RPBE on r2SCAN geometries predicts that Hf diffusion via vacancies in Nb4N3 [I4/mmm, tetragonal] (occupying the Nb lattice site, associated with a missing Nb atom) (remark: not checked against measurements; activation energies built on it missed their lab check) has a migration barrier (within the (001) plane) of 3.76 eV, a upper bound on the migration barrier (in all three dimensions) of 4.19 eV and a top of the highest hop in which the guest moves (above the lowest guest-vacancy pair) of 3.05 eV.
r²SCAN gives diffusion of the interstitial H in bulk C54 TiSi2 (remark: this method missed its lab check) a migration barrier of 0.39 eV.